First-principles data

Formula  Space group  System  Theory  Remark  Seebeck coefficient at 300 K (doping 1e+18 per cm³) [μV/K]  Seebeck coefficient at 300 K (doping 1e+19 per cm³) [μV/K]  Seebeck coefficient at 300 K (doping 1e+20 per cm³) [μV/K]  Seebeck coefficient at 300 K (doping 1e+21 per cm³) [μV/K]
SmMgGa  P-62m  holes  r2SCAN+SOC  The undoped crystal's own electrons and holes change the coefficient by 10 μV/K or more up to 10²⁰ per cm³ at 300 K, up to 10²¹ at 600 K and up to 10²¹ at 900 K, and the second set's often at heavier doping and lower temperature too. Those values, of which some even have their sign reversed, hang on the overlap, and on giving electrons and holes the same relaxation time. r2SCAN can close a real gap. In the DFT code and without spin-orbit coupling, HSE06 gives these bands no gap  -26  -26  -22  21